Simulation summary

According to r2SCAN+rVV10, MgAg(110) on Ag2F(01-11) has a work of interfacial separation of 2.03 J m⁻², a minimum distance across the interface d_min of 1.91 angstrom and a work function of MgAg minus that of Ag2F of -0.82 eV.
According to r2SCAN+rVV10, Al(001) on top of LaInO3(001) (remark: this method failed its lab check) has a work of separation (WoS) of 1.82 J m⁻², an adhesion energy Wad (capped at twice the metal's surface energy) of 1.82 J m⁻² and a Young's contact angle of 59 deg.
According to r2SCAN+rVV10, CaGa4O7(100) on NiO(100) has a work of interfacial separation of 1.93 J m⁻², a minimum distance across the interface d_min of 1.94 angstrom and an interface dipole Δ of 1.39 eV.
According to r2SCAN+rVV10, CuZn(110) on top of Ti-terminated Ti2AlC(0001) has a work of separation (WoS) of 4.01 J m⁻², an adhesion energy Wad (capped at twice the metal's surface energy) of 3.23 J m⁻², a Young's contact angle of 0 deg and a vertical distance across the interface of 2.22 angstrom.
At the r2SCAN+rVV10 level, SrIn2P2(0001) on hexagonal MoS2(0001) shows a work of interfacial separation of 0.56 J m⁻², a minimum distance across the interface d_min of 2.71 angstrom and an interface dipole Δ of -0.70 eV.
At the r2SCAN+rVV10 level, MoP(0001) on ScAl3N4(010) [wurtzite (11-20)] (remark: this method failed a lab check: work of separation) shows a work of interfacial separation of 3.20 J m⁻².
At the r2SCAN+rVV10 level, hexagonal NbN(10-10) on Ba3P14(011) (remark: this method failed a lab check: work of separation) shows a work of interfacial separation of 0.51 J m⁻².
At the r2SCAN+rVV10 level, Cu(111) on Sr-ended SrSnO3(010) (orthorhombic perovskite structure) (remark: this method failed a lab check: a work of adhesion's change between two substrates) shows a work of separation (WoS) of 0.82 J m⁻², an adhesion energy Wad (capped at twice the metal's surface energy) of 0.82 J m⁻² and a Young's contact angle of 124 deg.